First-principles data

monoclinic hafnia (space group P21/c), (V_{O} + Lu_{Hf}) complex, charge +1, on the O site with 3 Hf at 2.04 to 2.14 Å, atom: Hf with 6 O at 2.02 to 2.15 Å, 2.3 Å from the defect
functional: PBEsol ΔSCF on r²SCAN geometries
remark: such values missed their lab check, which had only other elements; the frozen core may make Hf's shifts 10 to 20% too large
Hf 4f core-level shift (CLS) referenced to the ideal bulk crystal: 0.41 eV